## P-31m BaSb2O6(10-12) on Fd-3m Si(100)
r²SCAN+rVV10 results
work of separation: 2.29 J/m²
shortest distance across: 1.65 Å
interface dipole: -0.213 eV

## P6_3/mmc Zr(0001) on R-3 BaSnF6(01-12)
r²SCAN+rVV10 results
shortest distance across: 2.10 Å
interface dipole: 0.589 eV

## P6_3/mmc MnSb(10-10) on I-42d CuAlS2(101)
r²SCAN+rVV10 results
shortest distance across: 2.51 Å
interface dipole: -0.274 eV

## Hf on BeTe(110)
r²SCAN with HSE06 band edges results
remark: this method failed a lab check: a barrier's change between two contacts on one III–V crystal; this method failed a lab check: a barrier's change between two nitrides or other such compounds on Si or Ge
electron barrier: 1.43 eV
hole barrier: 0.983 eV

## Fd-3m C(100) on P-43m Cu3TaSe4(100)
r²SCAN+rVV10 results
shortest distance across: 1.95 Å

## Pnma La2TiO5(100) on R-3m Ba2NF(10-14)
r²SCAN+rVV10 results
work of separation: 1.36 J/m²
shortest distance across: 2.31 Å
interface dipole: 1.16 eV

## I-42d AgAlS2(101) on Fd-3m Ge(110)
r²SCAN+rVV10 results
work of separation: 1.05 J/m²
shortest distance across: 2.33 Å
interface dipole: 0.299 eV

## P-43m Cu3TaS4(110)/Pnma YScO3(100) heterostructure
r²SCAN+rVV10 with HSE06 band edges results
valence offset (film less substrate): 1.56 eV
conduction offset (film less substrate): -1.90 eV

## Fm-3m LaS(100) on P6_3/mmc BN(0001)
r²SCAN+rVV10 results
remark: this method failed a lab check: work of separation
work of separation: 0.392 J/m²

## Cmcm ZrSi(010)/I4_1/amd NbBO4(110) stack
r²SCAN+rVV10 with HSE06 band edges results
remark: this method failed a lab check: a barrier's change between two metals on one substrate
electron barrier: 0.499 eV
hole barrier: 3.80 eV

## F-43m BP(110) on Fm-3m HfO2(111)
r²SCAN+rVV10 results
work of separation: 1.58 J/m²
shortest distance across: 1.44 Å
interface dipole: 1.43 eV

## C2/c LiTa3O8(110) on P-4m2 AlInAs2(100) [zincblende (110)], lattice match 2
r²SCAN+rVV10 results
work of separation: 1.08 J/m²
shortest distance across: 1.75 Å
interface dipole: 1.12 eV

## BiGeTe3 (P-31m)
optB86b-vdW results
density: 6.54 g/cm³
energy above competing phases: 12 meV/atom
states at Fermi level: 0.01 per eV per atom

## R-3m Bi2Se3(0001)/P4_32_12 Cu2S(102) heterostructure
r²SCAN+rVV10 with HSE06 band edges results
valence offset (film less substrate): -0.534 eV
conduction offset (film less substrate): -1.63 eV

## Fm-3m RbF(100) on P-4m2 AlGaAs2(001) [zincblende (100)]
r²SCAN+rVV10 results
work of separation: 0.549 J/m²
shortest distance across: 2.03 Å
interface dipole: -2.78 eV

## Immm CsS(101)/C222_1 Y3TaO7(100) heterostructure
r²SCAN+rVV10 with HSE06 band edges results
valence offset (film less substrate): 1.84 eV
conduction offset (film less substrate): -0.525 eV